{"compound": "Cs3Sn2I9", "space_group": "P-3m1", "method": "r²SCAN+rVV10", "E_form [eV atom⁻¹]": -1.1}